theta-Al₂O₃, (001)-plane biaxial strain: -1%
functional: HLE17
theoretical smallest direct gap: 6.078 eV
experimental value: unstrained Al2O3 (α (sapphire), R-3c): band gap = 8.8 eV

HfMgO₅Si (Cc), at 8 GPa
functional: PBEsol
remark: without LO-TO splitting
ω_max(Γ): 1015 1/cm

Au₂MgScSi₂ (P6̄m2)
functional: PET-OMAD-S (machine-learned potential)
B0: 104 GPa

HgSbP (Cm)
functional: r2SCAN-L
remark: doubtful: it includes the strain energy of another functional's geometry
formation energy from the elements: 0.1 eV atom⁻¹

Te₂V₃ (I4/mmm)
functional: r2SCAN+rVV10
formation energy from the elements: -0.2 eV atom⁻¹

MnFe7 (Fm-3m)
functional: WC
theoretical VBM–CBM gap: 0.0 eV

TaVW₂ (P2/m)
functional: PBEsol
wavenumber of the lowest-lying optical phonon at the Brillouin zone centre (negative if imaginary): 141.6 1/cm
electron-phonon coupling constant λ: 0.386
electron mean free path at 300 K: 9.207 nm

RhCu2 (I4/mmm)
functional: LDA
bulk resistivity × MFP, basal plane: 5.492 10⁻¹⁶ Ω m²
ρ × λ parallel to the c axis: 12.16 10⁻¹⁶ Ω m²

CrFe4Pt (F-43m)
functional: HSE06
remark: without LO-TO splitting
ω_max(Γ): 409 1/cm

BeN₂OSr₃ (P4/mmm)
functional: r2SCAN
wavenumber of the lowest-lying optical phonon at the Brillouin zone centre (negative if imaginary): 81.17 1/cm

AgAu₂SrZn₂ (P3̄m1)
functional: MACE-MPA-0 (machine-learned potential)
elastic stiffness constant C44: 21.06 GPa
VRH Poisson's ratio: 0.325
aggregate compressional wave velocity VP: 3.064 km s⁻¹
aggregate shear-wave velocity VS: 1.560 km s⁻¹
Debye temperature from elastic constants: 187.6 K

NbPt (Pmma), +0.8% uniaxial strain along [001]
functional: HSE06
wavenumber of the lowest-lying optical phonon at the Brillouin zone centre (negative if imaginary): 79.72 1/cm